Simulation summary

Q: What does HSE06 hybrid DFT give for an iron-on-molybdenum substitution (Fe_Mo) in MgMoN2 [P6_3/mmc, no. 194] (1 in every 8 substituted) (remark: doubtful: the moment doesn't fit the electron count, so bands are partly filled on this k-mesh)?
A: The net spin moment of the cell is 2.125 μB and the largest spin moment on one atom is 3.513 μB.